Relaxed structures from a DFT study of a Si vacancy near the interface of Si2N2O on Si(001)

They can include metastable forms and reference structures, such as a clean host or a free molecule. Learned potentials proposed many of the starting structures, and made any amorphous part.

A periodic cell (H16N100O50Si321), relaxed in HSE06:
487
Lattice="11.5491 11.5491 0 -11.5491 11.5491 0 -0.0578 0.2343 28.0609" pbc="T T T"
O -4.21 7.484 0.096
O 7.333 7.498 0.099
N -0.224 0.231 0.174
N -0.216 11.771 0.171
N -8.045 14.88 0.377
N 3.506 14.864 0.39
Si -2.04 3.914 0.742
Si -5.003 11.496 0.684
Si 6.545 11.513 0.7
Si -2.039 15.458 0.737
Si -5.665 7.625 0.871
Si 5.874 7.643 0.867
Si 1.36 7.761 0.916
Si -10.173 11.885 0.904
Si 1.384 11.875 0.903
Si 1.36 19.308 0.912
Si -1.075 7.803 1.029
Si -1.839 11.646 0.987
Si 9.703 11.657 0.991
Si -6.452 15.247 0.956
Si 5.095 15.224 0.985
Si -1.077 19.355 1.02
Si 2.079 4.024 1.15
Si 2.078 15.558 1.156
Si -9.655 9.805 2.044
Si -1.921 5.866 2.12
Si -5.579 9.641 2.109
Si 5.95 9.657 2.113
Si 1.891 9.801 2.061
Si -5.739 13.36 2.136
Si -1.927 17.416 2.103
Si 5.572 5.726 2.209
Si 5.814 13.357 2.202
Si 5.594 17.256 2.218
Si -2.021 2.067 2.275
Si -1.786 9.679 2.275
Si -2.007 13.603 2.264
Si -1.792 21.233 2.264
Si 1.662 2.094 2.425
Si 1.915 5.982 2.382
Si 1.676 13.623 2.432
Si 1.92 17.524 2.374
Si -7.65 9.756 3.38
Si 3.885 9.757 3.412
Si -3.896 5.815 3.49
Si -7.758 13.478 3.501
Si -3.911 17.37 3.458
Si -0.071 5.784 3.634
Si -3.755 9.608 3.593
Si 7.783 9.631 3.578
Si 0.093 9.741 3.646
Si 3.783 13.435 3.556
Si -3.912 13.534 3.599
Si -0.073 17.323 3.612
Si 0.093 21.3 3.626
Si 3.811 5.944 3.718
Si 7.654 13.572 3.661
Si 3.822 17.473 3.705
Si -0.192 2.058 3.771
Si -0.181 13.579 3.768
Si 3.825 3.896 4.893
Si -7.686 7.895 4.922
Si -7.736 11.598 4.881
Si -3.854 11.577 4.922
Si 7.691 11.587 4.937
Si 3.842 15.427 4.895
Si -3.867 15.485 4.894
Si -3.869 19.264 4.92
Si -0.017 19.316 4.925
Si -0.044 0.08 5.023
Si -3.818 3.981 4.992
Si -3.847 7.699 4.958
Si -0.017 7.768 4.963
Si 3.841 7.905 4.962
Si -0.044 11.613 5.048
Si 3.772 11.552 4.971
Si -0.062 3.961 5.09
Si -0.062 15.493 5.061
Si -5.81 11.622 6.242
Si -5.792 15.479 6.239
Si 1.927 3.901 6.317
Si -5.784 7.805 6.308
Si 1.902 7.777 6.348
Si 5.767 7.805 6.309
Si -9.63 11.614 6.299
Si 5.741 11.605 6.28
Si 1.934 15.424 6.291
Si -2.002 15.496 6.339
Si 5.759 15.493 6.276
Si -1.947 19.312 6.304
Si 1.922 19.327 6.28
Si -1.928 7.763 6.369
Si 1.85 11.531 6.425
Si -1.98 11.606 6.354
Si 9.575 11.614 6.353
Si -1.924 4.034 6.475
Si -5.846 9.743 7.643
Si -5.79 13.56 7.606
Si 5.76 13.558 7.628
Si -5.759 17.377 7.618
Si 1.96 17.366 7.622
Si -1.954 2.019 7.692
Si 1.972 5.827 7.688
Si -5.774 5.852 7.656
Si -2.028 9.702 7.724
Si 5.719 9.718 7.683
Si 9.554 9.688 7.697
Si -9.619 13.534 7.659
Si 1.909 13.522 7.678
Si -1.977 13.559 7.669
Si -1.94 17.399 7.692
Si 1.871 21.243 7.66
Si -1.784 5.963 7.909
Si 1.723 9.582 7.866
Si -0.001 2.008 9.002
Si 3.905 5.78 8.994
Si -7.752 9.715 9.018
Si 3.775 9.679 9.048
Si -3.974 9.767 9.027
Si -0.039 13.538 9.002
Si -7.695 13.56 8.996
Si -3.9 13.57 9.013
Si 3.841 13.555 9.006
Si 7.661 13.571 9.026
Si 0.028 17.343 8.987
Si -3.871 17.387 9.028
Si 3.85 17.361 9.02
Si -0.041 21.244 9.029
Si -3.847 5.876 9.053
Si 7.628 9.728 9.063
Si 0.276 5.983 9.349
Si -0.303 9.525 9.325
Si 3.825 7.696 10.313
Si -3.886 7.835 10.337
Si 0.008 19.268 10.323
Si 3.839 19.304 10.325
Si -0.023 0.101 10.373
Si 0.055 3.888 10.432
Si 7.635 7.767 10.357
Si -0.083 11.635 10.385
Si -7.723 11.668 10.369
Si -3.914 11.692 10.41
Si 3.811 11.652 10.373
Si 7.648 11.678 10.413
Si -7.713 15.433 10.423
Si -0.004 15.438 10.403
Si 3.826 15.443 10.418
Si -3.879 15.46 10.415
Si 7.684 15.476 10.415
Si -1.733 8.024 11.289
Si 1.747 7.472 11.381
Si -1.938 19.293 11.634
Si -1.901 3.939 11.745
Si -5.809 7.749 11.702
Si 5.71 7.709 11.713
Si 1.871 11.646 11.707
Si -9.641 11.687 11.728
Si 9.605 11.68 11.728
Si 1.929 19.286 11.691
Si 1.93 3.818 11.849
Si -5.837 11.687 11.777
Si -1.975 11.73 11.755
Si 5.71 11.672 11.77
Si -5.802 15.424 11.794
Si 1.899 15.416 11.81
Si 5.748 15.436 11.784
Si -1.934 15.467 11.766
Si -1.849 6.036 12.833
Si 1.794 9.553 12.751
Si -1.929 9.701 12.897
Si -1.935 21.222 12.942
Si -5.864 9.687 12.986
Si 5.672 9.664 12.974
Si 1.902 21.266 12.952
Si 1.937 5.824 13.067
Si -5.79 17.356 13.115
Si -1.965 17.429 13.058
Si 1.936 17.395 13.108
Si 5.77 17.384 13.089
Si -1.892 2.018 13.171
Si 1.877 13.499 13.245
Si -1.908 13.58 13.199
Si 5.718 13.559 13.244
Si -9.648 13.489 13.288
Si -5.832 13.56 13.263
Si -3.879 9.539 14.172
Si 7.651 9.547 14.195
Si 3.681 9.607 14.222
Si -0.002 9.809 14.22
Si -3.779 5.851 14.327
Si -0.04 6.012 14.323
Si -7.783 9.689 14.339
Si -0.006 21.372 14.273
Si -0.042 17.54 14.384
Si 3.855 5.789 14.485
Si -3.826 13.5 14.537
Si 7.732 13.502 14.514
Si -3.863 17.329 14.465
Si 3.874 17.343 14.495
Si -0.037 2.039 14.686
Si -7.753 13.513 14.722
Si 3.778 13.511 14.682
Si -0.032 13.588 14.686
Si -0.02 8 15.634
Si -3.878 11.362 15.57
Si 7.653 11.373 15.583
Si -3.929 7.751 15.692
Si 3.763 7.786 15.694
Si -3.949 19.303 15.721
Si 3.777 19.342 15.713
Si -0.02 19.547 15.663
Si -3.715 3.955 15.819
Si -0.01 4.213 15.803
Si 3.747 11.38 15.819
Si 0.004 15.739 15.845
Si -7.743 11.422 15.917
Si -0.103 11.476 15.905
Si -3.739 15.449 15.905
Si -0.111 23.039 15.935
Si 3.798 3.995 16.071
Si 3.81 15.538 16.063
Si 5.812 10.681 16.847
Si -1.988 8.229 16.888
Si -5.687 10.671 16.883
Si -1.996 19.771 16.903
Si -5.883 8.157 17.033
Si 5.644 8.169 17.032
Si 1.845 7.861 17.066
Si -2.176 11.117 17.143
Si 1.855 19.412 17.08
Si 1.823 11.09 17.24
Si 9.364 11.115 17.154
Si -5.662 15.217 17.222
Si 5.914 15.235 17.187
Si -1.825 4.45 17.268
Si 1.786 4.643 17.303
Si -9.72 11.098 17.259
Si -1.817 15.976 17.309
Si 1.805 16.19 17.316
N 1.678 6.3 18.013
N 1.903 9.437 17.97
N -2.443 9.593 18.029
N 9.1 9.589 18.039
O -2.252 12.543 17.994
O 9.298 12.546 17.996
N 1.69 17.849 18.022
N 1.907 20.99 17.98
H -1.526 3.358 18.214
N -5.464 13.737 18.249
N 6.112 13.744 18.211
H -1.491 14.905 18.273
Si -1.776 6.595 18.443
O -6.211 7.249 18.402
O 5.318 7.252 18.399
O 1.477 3.491 18.454
O 1.501 15.043 18.471
Si -1.778 18.136 18.458
N -9.614 12.203 18.603
N 1.947 12.201 18.582
N -5.251 16.232 18.62
N 6.312 16.235 18.601
Si -5.389 12.04 18.714
Si 6.151 12.044 18.691
N -3.283 7.168 19.073
N -3.285 18.709 19.086
Si 1.725 2.208 19.406
Si 5.495 5.975 19.409
Si 1.733 13.75 19.406
Si 5.509 17.517 19.406
Si -3.242 8.861 19.461
Si 8.304 8.854 19.468
Si -2.697 13.001 19.474
Si 8.849 13.001 19.472
Si -4.911 14.802 19.497
Si 6.648 14.8 19.473
N -0.527 7.045 19.629
N -6.688 11.215 19.592
N 4.863 11.212 19.583
N -0.524 18.591 19.637
Si 1.116 6.551 19.67
Si 1.665 9.448 19.677
Si -8.231 11.893 19.705
Si 3.32 11.886 19.694
Si 1.12 18.101 19.677
Si 1.665 21 19.685
H -3.639 6.687 19.893
O -4.726 9.396 19.922
O 6.821 9.394 19.924
N -4.051 12.027 19.866
N 7.488 12.029 19.852
N 8.248 14.561 19.944
H -3.644 18.23 19.905
N 4.104 5.132 19.989
O 0.092 9.649 20.032
N -8.182 13.604 19.952
N 3.373 13.594 19.952
N -3.307 14.559 19.952
N 4.116 16.675 19.985
O 0.09 21.197 20.035
N 2.112 7.902 20.329
N 2.113 19.453 20.335
O -1.425 12.718 20.435
O 10.118 12.715 20.437
N -9.015 10.624 20.608
N 2.534 10.624 20.6
Si 4.122 14.956 20.644
Si -0.7 8.396 20.711
Si -6.03 10.017 20.742
Si 5.516 10.019 20.739
Si -7.434 14.964 20.651
Si -0.699 19.945 20.716
N 1.341 5.31 20.774
O -5.283 6.472 20.815
O 6.256 6.479 20.816
O 5.712 14.65 20.807
O -5.844 14.662 20.833
N 1.351 16.855 20.775
N 0.805 2.491 20.924
N -2.315 8.804 20.925
N 0.811 14.035 20.924
N -2.315 20.347 20.931
Si 2.997 5.473 21.236
Si 3.008 17.017 21.232
N -6.813 8.593 21.426
N 4.73 8.598 21.428
Si -0.706 2.064 21.579
Si -4.055 11.889 21.583
Si 7.489 11.888 21.574
Si -0.701 13.614 21.58
Si -3.117 3.259 21.659
Si -3.112 14.808 21.665
O -1.508 3.49 21.773
Si 1.34 3.898 21.782
Si 3.079 8.131 21.796
O -1.503 15.04 21.77
Si 1.349 15.443 21.782
Si 3.085 19.679 21.798
N 3.057 3.878 21.87
N 3.067 15.422 21.866
N -5.524 11.143 21.984
N 6.021 11.145 21.981
H -3.859 4.433 22.099
Si -5.638 7.446 22.096
Si 5.905 7.451 22.099
H -3.851 15.983 22.108
O -0.041 8.169 22.181
O -0.037 19.722 22.185
Si -9.122 10.773 22.284
Si 2.424 10.776 22.277
N -2.841 10.979 22.338
N 8.701 10.979 22.333
N 3.069 6.583 22.506
Si -2.862 9.295 22.47
Si 8.684 9.295 22.472
N -3.507 13.319 22.477
N 8.038 13.317 22.468
N 3.075 18.128 22.502
N -4.371 8.463 22.733
N 7.171 8.469 22.734
O -7.933 11.717 22.741
O -10.465 11.432 22.839
O 1.084 11.442 22.829
O 3.615 11.709 22.751
N -8.96 9.249 22.984
N 2.574 9.251 22.975
N -0.798 1.418 23.201
Si -6.412 11.875 23.227
Si 5.137 11.874 23.23
N -0.796 12.971 23.202
N 0.799 4.26 23.432
Si -2.41 12.269 23.401
Si 9.134 12.267 23.396
N -6.385 13.585 23.394
N 5.163 13.585 23.389
H -5.512 14.09 23.412
H 6.038 14.088 23.407
N 0.801 15.809 23.429
N -6.163 6.39 23.467
N 5.383 6.391 23.468
H -4.742 8.779 23.628
H 6.796 8.795 23.624
Si -0.462 8.066 23.743
Si -0.459 19.62 23.746
Si 0.81 1.088 23.886
O -3.609 6.032 23.879
N -1.817 9.131 23.907
Si 0.813 12.642 23.884
O -3.605 17.598 23.878
N -1.817 20.682 23.908
Si 3.774 5.978 23.988
N -1.03 6.494 23.955
N -9.357 13.683 23.965
N 2.193 13.688 23.962
Si 3.777 17.526 23.984
N -1.026 18.047 23.961
Si -7.685 14.157 24.307
Si 3.864 14.159 24.303
N 3.488 4.32 24.44
Si -0.239 5.096 24.425
N 3.49 15.871 24.438
Si -0.238 16.644 24.421
Si -5.028 5.985 24.629
Si 2.178 9.348 24.632
Si -5.025 17.53 24.624
Si 2.189 20.896 24.641
Si 1.883 3.69 24.677
Si 1.884 15.244 24.681
Si -2.348 5.934 24.841
N 0.869 8.202 24.838
N -6.133 11.364 24.825
N 5.42 11.367 24.831
Si -2.347 17.488 24.843
N 0.873 19.755 24.842
H -9.789 10.682 24.935
H 1.742 10.68 24.928
N -3.016 11.583 24.906
N 8.531 11.583 24.904
N -1.675 4.353 25.037
N -1.676 15.904 25.033
H -6.333 10.423 25.135
H 5.203 10.43 25.142
Si -2.335 10.047 25.274
Si 9.209 10.047 25.275
O -5.007 16.045 25.272
O 6.524 16.06 25.298
N 3.204 6.797 25.404
O -10.992 12.261 25.446
O 0.561 12.267 25.444
N 3.207 18.346 25.399
O -8.11 9.3 25.75
O 3.431 9.305 25.736
O 6.433 7.144 25.766
O -5.113 7.162 25.757
N 0.689 5.514 25.863
Si 1.509 6.978 25.87
N 0.698 17.054 25.857
Si 1.512 18.524 25.867
N -7.424 13.63 25.977
N 4.127 13.634 25.973
O -3.451 9.204 26.116
O 8.089 9.2 26.108
Si -6.125 12.536 26.075
Si 5.427 12.545 26.076
N 6.875 13.52 26.141
O -2.648 6.687 26.249
N -4.679 13.515 26.153
N 1.638 3.238 26.344
O -1.131 10.497 26.278
N -1.749 13.293 26.339
N 9.798 13.294 26.338
N 1.644 14.784 26.348
O -2.65 18.236 26.254
O -1.14 22.046 26.285
Si -3.285 12.538 26.378
Si 8.263 12.54 26.375
Si -1.781 3.438 26.468
Si -0.568 12.03 26.544
Si 10.976 12.03 26.547
Si -1.782 14.986 26.463
Si -3.849 7.724 26.605
Si -4.667 15.178 26.626
Si 6.884 15.176 26.634
Si -3.855 19.271 26.606
Si 3.534 7.954 26.65
Si 3.539 19.493 26.655
Si -8.606 13.985 27.157
Si 2.948 13.978 27.16
Si 0.805 4.418 27.262
Si 0.808 15.961 27.263
N -3.166 3.887 27.39
N 1.975 7.668 27.392
N -3.168 15.431 27.387
N 1.977 19.206 27.391
O -6.092 11.676 27.469
O 5.452 11.713 27.487
O -5.747 15.772 27.628
N -0.753 3.991 27.713
O -6.855 8.003 27.749
O 4.694 8.031 27.738
H -1.549 8.166 27.681
N -0.753 15.543 27.706
O 5.807 15.727 27.66
H -1.544 19.721 27.671
O -9.146 12.571 27.808
O 2.408 12.56 27.804
N -3.403 11.845 28.015
N 8.141 11.857 28.018

A periodic cell (H16N100O50Si321, charge -1, net moment 1 μB), relaxed in HSE06:
487
Lattice="11.5491 11.5491 0 -11.5491 11.5491 0 -0.0578 0.2343 28.0609" pbc="T T T"
O -4.211 7.504 0.095
O 7.334 7.492 0.098
N -0.221 0.242 0.176
N -0.223 11.778 0.168
N -8.045 14.89 0.375
N 3.509 14.879 0.377
Si -2.04 3.924 0.743
Si -5.013 11.512 0.691
Si 6.548 11.52 0.695
Si -2.042 15.468 0.736
Si -5.668 7.645 0.869
Si 5.876 7.646 0.87
Si 1.359 7.768 0.917
Si -10.171 11.897 0.913
Si 1.379 11.883 0.9
Si 1.359 19.321 0.913
Si -1.077 7.815 1.027
Si -1.846 11.658 0.988
Si 9.707 11.67 0.997
Si -6.454 15.255 0.96
Si 5.102 15.251 0.955
Si -1.078 19.369 1.023
Si 2.082 15.572 1.148
Si 2.079 4.032 1.153
Si -9.658 9.818 2.05
Si -1.922 5.878 2.118
Si -5.59 9.661 2.111
Si 5.956 9.665 2.108
Si 1.89 9.81 2.055
Si -1.929 17.427 2.102
Si 5.574 5.73 2.212
Si -5.754 13.38 2.158
Si 5.835 13.385 2.156
Si 5.591 17.275 2.206
Si -2.009 2.083 2.28
Si -1.792 9.691 2.274
Si -2.018 13.618 2.262
Si -1.792 21.247 2.27
Si 1.664 2.107 2.436
Si 1.914 5.99 2.385
Si 1.673 13.637 2.419
Si 1.918 17.536 2.371
Si -7.657 9.786 3.391
Si 3.891 9.768 3.398
Si -3.903 5.83 3.479
Si -7.772 13.518 3.549
Si 3.806 13.477 3.497
Si -3.911 17.381 3.462
Si -0.074 5.797 3.637
Si -3.765 9.629 3.589
Si 7.783 9.643 3.582
Si 0.091 9.752 3.641
Si -3.92 13.555 3.607
Si 7.651 13.585 3.642
Si -0.075 17.339 3.612
Si 0.091 21.32 3.633
Si 3.815 5.953 3.719
Si 3.822 17.499 3.697
Si -0.184 2.086 3.786
Si -0.187 13.598 3.756
Si -3.858 7.717 4.944
Si -7.69 7.92 4.923
Si -7.734 11.621 4.909
Si -3.854 11.596 4.925
Si 3.828 11.608 4.899
Si 7.706 11.608 4.93
Si 3.831 15.445 4.869
Si -3.886 15.502 4.909
Si -3.871 19.275 4.925
Si -0.019 19.333 4.928
Si -0.036 0.103 5.03
Si 3.774 3.946 4.96
Si -3.839 3.988 4.971
Si -0.019 7.782 4.963
Si 3.845 7.913 4.951
Si -0.036 11.633 5.031
Si -0.075 3.989 5.114
Si -0.074 15.507 5.058
Si -5.788 7.812 6.307
Si 1.911 7.795 6.335
Si 5.764 7.812 6.311
Si -5.798 11.623 6.267
Si 1.927 11.639 6.311
Si 5.759 11.621 6.266
Si -9.633 11.668 6.324
Si -5.814 15.5 6.263
Si -2.012 15.502 6.344
Si 1.929 15.463 6.274
Si 5.737 15.493 6.252
Si -1.948 19.324 6.308
Si 1.918 19.363 6.283
Si 1.867 4.032 6.423
Si -1.946 7.749 6.352
Si -1.972 11.606 6.35
Si 9.584 11.636 6.358
Si -1.968 4.044 6.455
Si 5.723 5.848 7.644
Si -5.796 13.57 7.621
Si 5.761 13.568 7.618
Si 1.928 17.396 7.615
Si 5.71 17.391 7.631
Si -1.959 2.045 7.694
Si 1.906 2.055 7.686
Si -9.657 9.733 7.668
Si -5.791 9.732 7.671
Si -1.976 9.684 7.708
Si 1.902 9.719 7.679
Si 5.762 9.733 7.672
Si 9.579 9.706 7.696
Si -1.971 13.559 7.671
Si 1.925 13.566 7.656
Si -1.972 17.408 7.695
Si -1.875 5.946 7.891
Si 1.784 5.977 7.866
Si -0.024 2.121 9.038
Si -3.935 5.836 9.015
Si 3.82 5.84 9.027
Si -7.724 9.726 9.025
Si -0.018 9.735 9.013
Si 3.838 9.706 9.036
Si -7.707 13.59 9.011
Si -3.896 13.555 9.019
Si -0.018 13.575 8.99
Si 3.847 13.574 8.999
Si 7.655 13.565 9.025
Si -3.909 17.387 9.033
Si 0.001 17.377 8.984
Si 3.809 17.371 9.015
Si -0.022 21.294 9.035
Si -3.901 9.705 9.067
Si 7.659 9.727 9.06
Si -0.096 6.305 9.605
Si 0.006 19.303 10.32
Si 3.818 19.307 10.329
Si -0.019 0.166 10.375
Si 3.805 3.921 10.43
Si -3.922 7.738 10.365
Si 3.842 7.751 10.36
Si 7.652 7.767 10.362
Si -7.712 11.683 10.371
Si -3.887 11.658 10.404
Si -0.011 11.662 10.35
Si 3.836 11.672 10.366
Si 7.659 11.672 10.413
Si -3.893 15.45 10.415
Si -0.009 15.467 10.394
Si 3.812 15.455 10.417
Si 7.657 15.459 10.42
Si -0.026 4.037 10.475
Si -1.786 7.512 11.316
Si 1.765 7.609 11.412
Si -1.93 19.267 11.634
Si -5.841 7.719 11.705
Si 5.737 7.727 11.715
Si -1.923 11.6 11.708
Si 9.612 11.648 11.733
Si -9.635 11.714 11.728
Si 1.909 11.663 11.716
Si 1.916 19.302 11.691
Si -1.957 3.859 11.801
Si 1.891 3.893 11.848
Si -5.817 11.67 11.771
Si 5.725 11.671 11.773
Si -5.82 15.429 11.793
Si -1.938 15.42 11.757
Si 1.889 15.429 11.81
Si 5.728 15.426 11.79
Si -1.834 9.483 12.749
Si 1.866 9.591 12.797
Si -9.636 9.735 12.949
Si -1.919 21.192 12.945
Si -1.977 5.861 13.008
Si -5.836 9.663 12.98
Si 5.696 9.67 12.99
Si 1.931 5.902 13.061
Si -5.8 17.363 13.114
Si -1.971 17.39 13.052
Si 1.919 17.406 13.107
Si 5.741 17.36 13.108
Si -1.889 13.488 13.158
Si 1.885 13.51 13.245
Si 9.645 13.502 13.198
Si -9.655 13.532 13.272
Si -5.825 13.551 13.25
Si 5.715 13.552 13.252
Si -3.801 9.466 14.092
Si 7.671 9.537 14.203
Si 0.01 9.767 14.189
Si -0.05 5.982 14.341
Si 3.719 9.64 14.258
Si -7.763 9.687 14.331
Si 0.007 21.365 14.275
Si -3.864 5.772 14.436
Si -0.055 17.527 14.383
Si 3.84 5.796 14.487
Si -3.807 13.458 14.51
Si 7.721 13.473 14.533
Si -3.87 17.311 14.459
Si 3.848 17.337 14.501
Si -0.032 2.029 14.693
Si -7.752 13.521 14.707
Si 3.78 13.512 14.693
Si -0.033 13.562 14.672
Si -3.845 11.298 15.514
Si -0.018 7.98 15.633
Si 7.655 11.353 15.598
Si -3.934 7.736 15.695
Si 3.772 7.79 15.7
Si -3.947 19.287 15.722
Si 3.777 19.341 15.711
Si -0.02 19.536 15.661
Si 0.003 4.193 15.825
Si 0.001 15.72 15.837
Si -3.734 3.891 15.881
Si -7.735 11.425 15.904
Si -0.104 11.441 15.88
Si 3.772 11.391 15.851
Si -3.729 15.417 15.886
Si -0.103 23.03 15.939
Si 3.808 3.998 16.066
Si 3.804 15.533 16.071
Si -5.668 10.658 16.849
Si -1.986 8.21 16.885
Si 5.826 10.669 16.871
Si -1.995 19.764 16.903
Si -5.883 8.156 17.03
Si 5.649 8.161 17.04
Si 1.85 7.851 17.064
Si -2.17 11.094 17.128
Si 1.855 19.405 17.076
Si 1.827 11.08 17.234
Si 9.37 11.109 17.16
Si -5.656 15.203 17.209
Si 5.897 15.207 17.212
Si -1.817 4.423 17.291
Si 1.799 4.631 17.311
Si -9.709 11.091 17.253
Si -1.817 15.962 17.303
Si 1.8 16.179 17.313
N 1.686 6.291 18.017
N 1.905 9.43 17.971
N -2.442 9.577 18.027
N 9.105 9.581 18.044
O -2.261 12.523 17.978
O 9.296 12.539 18.005
N 1.687 17.84 18.02
N 1.911 20.984 17.978
N -5.464 13.723 18.241
N 6.089 13.728 18.246
H -1.499 3.35 18.255
H -1.49 14.893 18.268
Si -1.774 6.58 18.445
O -6.21 7.243 18.401
O 5.326 7.242 18.407
O 1.499 3.486 18.473
O 1.493 15.038 18.475
Si -1.777 18.128 18.456
N -9.604 12.197 18.601
N 1.943 12.194 18.581
N -5.247 16.219 18.612
N 6.303 16.222 18.616
Si -5.378 12.024 18.691
Si 6.153 12.03 18.708
N -3.28 7.155 19.078
N -3.282 18.701 19.092
Si 1.735 2.197 19.414
Si 5.503 5.961 19.408
Si 1.73 13.742 19.404
Si 5.504 17.513 19.408
Si -3.24 8.849 19.457
Si 8.306 8.847 19.47
Si -2.695 12.986 19.459
Si 8.848 12.995 19.48
Si -4.91 14.787 19.486
Si 6.639 14.792 19.493
N -0.525 7.034 19.633
N -6.68 11.198 19.567
N 4.861 11.204 19.597
N -0.523 18.589 19.636
Si 1.12 6.544 19.669
Si 1.664 9.442 19.674
Si -8.22 11.883 19.696
Si 3.317 11.88 19.693
Si 1.119 18.095 19.673
Si 1.67 20.994 19.682
H -3.637 6.676 19.897
O -4.723 9.384 19.922
O 6.824 9.386 19.931
N -4.049 12.014 19.856
N 7.492 12.02 19.866
N -3.306 14.544 19.939
H -3.637 18.223 19.912
N 4.112 5.121 19.992
O 0.09 9.641 20.029
N -8.175 13.589 19.965
N 3.369 13.588 19.954
N 8.241 14.554 19.956
N 4.11 16.673 19.989
O 0.097 21.196 20.038
N 2.113 7.897 20.331
N 2.114 19.447 20.333
O -1.423 12.708 20.423
O 10.119 12.712 20.444
N -9.003 10.617 20.605
N 2.528 10.618 20.599
Si 4.115 14.953 20.647
Si -0.698 8.388 20.709
Si -6.03 10.011 20.732
Si 5.518 10.011 20.746
Si -7.428 14.954 20.655
Si -0.696 19.942 20.715
N 1.346 5.304 20.776
O -5.286 6.468 20.817
O -5.837 14.652 20.828
O 5.705 14.652 20.829
N 1.345 16.853 20.777
O -5.288 18.016 20.819
N 0.808 2.484 20.93
N -2.314 8.796 20.925
N 0.809 14.029 20.923
N -2.312 20.346 20.934
Si 3.002 5.466 21.235
Si 3.002 17.014 21.235
N -6.815 8.591 21.424
N 4.732 8.59 21.43
Si -0.703 2.061 21.584
Si -4.058 11.884 21.573
Si 7.491 11.882 21.584
Si -0.704 13.605 21.571
Si -3.116 3.254 21.668
Si -3.113 14.801 21.65
O -1.507 3.486 21.776
Si 1.344 3.893 21.784
Si 3.08 8.126 21.795
O -1.504 15.032 21.759
Si 1.342 15.439 21.779
Si 3.084 19.676 21.796
N 3.061 3.872 21.872
N 3.059 15.418 21.868
N -5.531 11.144 21.974
N 6.024 11.137 21.989
H -3.856 4.428 22.112
Si -5.64 7.446 22.094
Si 5.907 7.444 22.097
H -3.849 15.979 22.09
O -0.038 8.171 22.181
O -0.036 19.722 22.186
Si -9.122 10.773 22.28
Si 2.423 10.771 22.275
N -2.847 10.976 22.334
N 8.705 10.975 22.341
N 3.07 6.578 22.506
Si -2.863 9.292 22.466
Si 8.687 9.291 22.475
N -3.51 13.315 22.467
N 8.039 13.313 22.479
N 3.072 18.126 22.505
N -4.375 8.467 22.729
N 7.174 8.463 22.735
O 3.614 11.707 22.745
O -10.464 11.435 22.833
O 1.083 11.435 22.83
O -7.936 11.713 22.751
N -8.965 9.247 22.979
N 2.578 9.247 22.977
N -0.797 1.416 23.206
Si -6.412 11.874 23.224
Si 5.134 11.87 23.23
N -0.799 12.965 23.195
N 0.798 4.259 23.433
Si -2.415 12.267 23.395
Si 9.137 12.265 23.403
N -6.388 13.586 23.391
N 5.161 13.581 23.391
H -5.515 14.092 23.406
H 6.036 14.084 23.406
N 0.798 15.805 23.43
N -6.164 6.391 23.467
N 5.383 6.39 23.468
H -4.751 8.794 23.618
H 6.798 8.787 23.624
Si -0.46 8.07 23.742
Si -0.459 19.619 23.746
Si 0.812 1.088 23.887
O -3.604 6.052 23.876
N -1.817 9.133 23.904
Si 0.809 12.638 23.881
O -3.605 17.591 23.877
N -1.816 20.68 23.914
Si 3.774 5.977 23.988
N -1.026 6.499 23.957
N -9.358 13.685 23.966
N 2.191 13.683 23.962
Si 3.777 17.525 23.986
N -1.026 18.047 23.957
Si -7.687 14.158 24.305
Si 3.863 14.157 24.303
N 3.487 4.321 24.441
Si -0.238 5.099 24.425
N 3.488 15.869 24.436
Si -0.237 16.645 24.422
Si -5.023 5.984 24.623
Si 2.183 9.35 24.633
Si -5.025 17.531 24.624
Si 2.186 20.896 24.635
Si 1.882 3.692 24.68
Si 1.883 15.239 24.676
Si -2.346 5.943 24.841
N 0.87 8.208 24.84
N -6.129 11.367 24.825
N 5.416 11.366 24.831
Si -2.346 17.488 24.841
N 0.873 19.755 24.841
H -9.794 10.681 24.93
H 1.752 10.684 24.926
N -3.02 11.586 24.902
N 8.532 11.584 24.91
N -1.677 4.359 25.036
N -1.675 15.904 25.032
H -6.336 10.429 25.136
H 5.208 10.429 25.145
Si -2.341 10.049 25.27
Si 9.212 10.049 25.28
O -5.013 16.049 25.274
O 6.545 16.049 25.27
N 3.205 6.799 25.402
O -10.989 12.261 25.447
O 0.554 12.263 25.44
N 3.207 18.345 25.402
O -8.11 9.302 25.739
O 3.434 9.305 25.738
O -5.115 7.147 25.764
O 6.437 7.15 25.761
N 0.691 5.516 25.861
Si 1.51 6.982 25.87
N 0.694 17.061 25.858
Si 1.512 18.527 25.869
N -7.426 13.634 25.975
N 4.126 13.635 25.972
O -3.462 9.204 26.102
O 8.093 9.202 26.115
Si -6.127 12.542 26.073
Si 5.427 12.546 26.076
N -4.681 13.52 26.146
N 6.873 13.523 26.145
N 1.636 3.241 26.347
O -2.647 6.694 26.251
O -1.14 10.499 26.279
N -1.754 13.296 26.335
N 9.8 13.301 26.335
N 1.639 14.786 26.343
O -2.647 18.239 26.25
O -1.136 22.051 26.288
Si -3.29 12.541 26.375
Si 8.265 12.545 26.379
Si -1.783 3.444 26.468
Si -0.574 12.031 26.543
Si 10.979 12.036 26.55
Si -1.783 14.989 26.463
Si -3.853 7.727 26.604
Si -4.668 15.181 26.626
Si 6.885 15.184 26.624
Si -3.852 19.272 26.607
Si 3.535 7.954 26.652
Si 3.538 19.5 26.652
Si -8.605 13.992 27.16
Si 2.946 13.985 27.157
Si 0.805 4.422 27.264
Si 0.806 15.966 27.261
N -3.17 3.89 27.39
N 1.976 7.669 27.392
N -3.169 15.437 27.384
N 1.977 19.217 27.39
O -6.098 11.691 27.472
O 5.457 11.705 27.48
O -5.747 15.768 27.631
O 5.797 15.771 27.62
N -0.755 4.001 27.71
O -6.853 8.023 27.741
O 4.697 8.03 27.737
H -1.548 8.18 27.678
N -0.754 15.545 27.706
H -1.548 19.737 27.674
O -9.144 12.58 27.815
O 2.405 12.568 27.8
N -3.412 11.857 28.015
N 8.147 11.865 28.02
